bare Pt(111), ordered monolayer of the sulfonic acid C18H38O3S (R-SO3H → RSO3* + ½ H2, R = octadecyl) by BEEF-vdW on rev-vdW-DF2 geometries (remark: not checked against measurements; a small difference, which magnifies errors; at one density or more, includes a rearrangement of the surface) → reaction energy per added molecule (on going from 3.75 to 4.28 per nm², negative if favourable) -0.7 eV, reaction energy per added molecule (on going from 4.28 to 5.00 per nm², negative if favourable) 1.5 eV
clean RuAl(110) surface, ordered monolayer of the carboxylic acid C12H24O2 (R-COOH → RCOO* + ½ H2, R = undecyl) by rev-vdW-DF2 (remark: not checked against measurements; r2SCAN+rVV10's magnetism here may be an artefact; a small difference, which magnifies errors) → reaction energy per added molecule (on going from 3.19 to 3.99 per nm², negative if favourable) -2.4 eV, reaction energy per added molecule (on going from 3.99 to 5.32 per nm², negative if favourable) -2.4 eV
α-Al₂O₃ (surface orientation (11̄02), no adsorbates), ordered monolayer of the amine C6H7N (R-NH2 → RNH2*, R = phenyl) by rev-vdW-DF2 (remark: not checked against measurements; a small difference, which magnifies errors) → reaction energy per added molecule (on going from 2.74 to 4.11 per nm², negative if favourable) -1.7 eV
uncoated rutile-phase TiO₂(110), ordered monolayer of the carboxylic acid C12H22O2 (R-COOH → RCOO* + H*, R = undec-10-enyl, H* on a surface anion) by rev-vdW-DF2 (remark: not checked against measurements; sensitive to the slab's thickness; a small difference, which magnifies errors; at one density or more, protons moved, so the layer isn't quite the equation's product) → reaction energy per added molecule (on going from 2.61 to 3.49 per nm², negative if favourable) -2.1 eV
bare NiAl(110), ordered monolayer of the phosphonic acid C11H23O3P (R-PO(OH)2 → RPO3H* + ½ H2, R = undec-10-enyl) by BEEF-vdW on rev-vdW-DF2 geometries (remark: not checked against measurements; a small difference, which magnifies errors) → reaction energy per added molecule (on going from 3.46 to 4.33 per nm², negative if favourable) -3.2 eV
bare Ta(110), ordered monolayer of the carboxylic acid C13H23F3O2 (R-COOH → RCOO* + ½ H2, R = 12,12,12-trifluorododecyl) by BEEF-vdW on rev-vdW-DF2 geometries (remark: not checked against measurements; a small difference, which magnifies errors; at one density or more, a carboxylate has bent over, and binds through its carbon too) → reaction energy per added molecule (on going from 3.26 to 3.72 per nm², negative if favourable) -1.6 eV, reaction energy per added molecule (on going from 3.72 to 4.35 per nm², negative if favourable) -2.9 eV